Calculated properties

With DFT (PBEsol), we obtain for a (001)-oriented surface of Co2Cu3 [No. 71] (t_film = 6.1 Å) a net magnetic moment of 0.66 μB per atom.